First-principles data

Calculations on CCN* → C2* + N* on the Si-terminated tetragonal WSi2(112) surface with rev-vdW-DF2 (remark: not checked against measurements) yield a reaction energy (each species adsorbed separately) of 0.38 eV.
With LDA, we obtain for Zn-doped rutile TiO2 with 1 Zn replacing Ti and 1 O vacancy per 8 formula units (most stable configuration found, cell and ions fully relaxed, Cm symmetry, ideal rutile axes (a ≤ b)) (remark: not checked against measurements; undoped rutile TiO2 comes out much too soft; includes local shifts around the defects) a mean polar displacement of Ti along a of 0.004 Å, a mean polar displacement of Ti along b of 0.004 Å and a mean polar displacement of Ti along c of 0.101 Å.
Calculations on the Si-N bond-breaking reaction in wet etching of silicon nitride by aqueous HF plus H3O⁺ (cluster model Si(NH2)F2-NHSiH3) (microsolvated by 3 additional H2O, c(preassociated etchant) = 1 mol/L, associative path) with ωB97M-V/SMD//B3LYP-D4 (remark: this method missed its lab check; probably overstates the barrier, as another protonated group would leave first; ωB97M-V's Si-N barriers are far below those from measured etch rates) yield a gas-phase electronic part of the Gibbs energy barrier at 25 °C of 86.0 kJ/mol, a continuum solvation part of the Gibbs energy barrier at 25 °C of -27.6 kJ/mol, a zero-point part of the Gibbs energy barrier at 25 °C of -7.2 kJ/mol, a thermal enthalpy part of the Gibbs energy barrier at 25 °C of 0.0 kJ/mol and an entropic (-TΔS) part of the Gibbs energy barrier at 25 °C of -1.1 kJ/mol.
Calculations on the gas-phase ion-pair formation e⁻ + InMe2(NH2) → InMe2⁺ + NH2⁻ + e⁻ with CCSD(T)//ωB97X-D3(BJ) (remark: not checked against measurements) yield a thermochemical threshold energy at 0 K of 8.44 eV.
Calculations on the reaction Ru(C2H5)Cp(CO)2* → Ru(CH3CH)Cp(CO)2* + H* on Ru(10-15) with rev-vdW-DF2 (remark: this method puts whole depositions too far uphill) yield a reaction energy (each species adsorbed separately) of -0.65 eV.
With r²SCAN, we obtain for a-InGaZnO (In:Ga:Zn = 2:2:1) with one O atom replaced by N (on a host O site, original nearest neighbours Ga (1.85 Å), Ga (1.86 Å) and In (2.25 Å)) (remark: a learned potential made the glass; not checked against measurements, and a related check on crystals missed; one site in one model) a transition level above valence band (+1/-1) of 0.62 eV.
Calculations on a surface Mo atom (bonded to 2 O and 10 Mo, and to Cl of the adsorbate; 1.1 Å below the adsorbate-free surface's top heavy atom) beside intact adsorbed TiCl4 on Mo(110) surface with a 1/2 ML (2×1) oxygen overlayer in threefold sites (at a coverage of 0.89/nm²) with r2SCAN+rVV10 (remark: partly dissociated, with a bond stretched by over 18%; at best metastable, as a reacted form is lower) yield a shortest bond length Mo-O of 2.04 Å, a longest bond length Mo-O of 2.06 Å, a shortest bond length Mo-Mo of 2.63 Å, a longest bond length Mo-Mo of 3.15 Å and a bond length Mo-Cl (to the adsorbate) of 2.86 Å.
With PBE0-D3(BJ) on r2SCAN+rVV10 geometries, we obtain for the reaction Si-O + H2 → Si-H + H-O of one molecule with one Si-O bond in amorphous SiO2 with one OH group to six Si (modelled as Si36O75H6) (at one 1.61 Å bond picked as typical, with the attacked Si bonded to 4 O, and the leaving O to 2 Si at an angle of 134° to the bond) (remark: not checked against measurements; the glass is a bond-switching model) an energy of the molecule beside the bond before it reacts (relative to the free gas and the empty glass) of -0.12 eV.
With HSE06 on r2SCAN+rVV10 geometries, we obtain for a vacuum-separated HfO2 (001) slab containing 4 cation layers and constructed from the monoclinic structure (space group P21/c) (F substituted for O at 2 F per O, 2 O replaced per 26 Å² on each face) (remark: not checked against measurements; the k-mesh can miss a band edge) an ionisation energy (mean of both faces) of 10.56 eV, an electron affinity (mean of both faces) of 4.58 eV and a calculated band gap (counting any surface states) of 5.98 eV.
With ωB97M(2)//PBE0-D3(BJ), we obtain for the gas-phase reaction Cu(nacnac)(vtms) → Cu(nacnac) + SiMe3(vinyl) (nacnac: N,N'-dimethyl-2,4-pentanediiminato, vtms: vinyltrimethylsilane) (remark: this method missed its lab check) a bond dissociation enthalpy at 298 K of 156.0 kJ/mol.
With transition-state theory on rev-vdW-DF2//r2SCAN+rVV10, we obtain for the reaction Mo(cht)(CO)3 → C10H7MoO3* + H* (by C-H scission; Mo(cht)(CO)3 = tricarbonyl(cycloheptatriene)molybdenum) on bare Cu(111) (0.88 nm² cell, gas at 10 Pa) (remark: this method missed its lab check on sticking probabilities; crowded by its periodic images) a log10 of the reverse rate constant in s⁻¹ (250 °C) of 7.6 and a log10 of the reaction probability per collision (250 °C) of -3.2.
With CCSD(T)//PBE0-D3(BJ), we obtain for the gas-phase reaction Si(CH3)3(N(CH3)2) → Si(CH3)(N(CH3)2) + C2H6 (remark: not checked against measurements) a reaction enthalpy at 298 K of 197.4 kJ/mol.